Calculated properties

| formula | space group | system | theory | CBM effective mass [m₀] |
|---|---|---|---|---|
| NaInHfF₆ | P312, #149 | +2% biaxial strain in the (10-10) plane | PBEsol | 0.72 |